Simulation summary

When the hafnium aluminum fluoride HfAl<sub>2</sub>F<sub>8</sub> in C2/m, monoclinic (with the lattice vectors of HfGa<sub>2</sub>F<sub>8</sub>) is calculated with PBEsol, the calculated smallest direct gap is 2.752 eV.

We ran HSE06 on Al2Se3 in Pna21 and found that its calculated smallest direct gap is 1.874 eV. In the lab, Al2Se3 (defect wurtzite, P63mc) shows a band gap of 3.1 eV (300 K).

When the scandium indium aluminum nitride ScInAl<sub>2</sub>N<sub>4</sub> in P3m1, trigonal (ε_[0001] = -3%, uniaxial) is calculated with GW (G0W0 from PBEsol), the calculated smallest direct gap is 2.993 eV.

We ran DD-r2SCANH on Te7O6F30 in R-3 and found that its calculated smallest direct gap is 7.642 eV.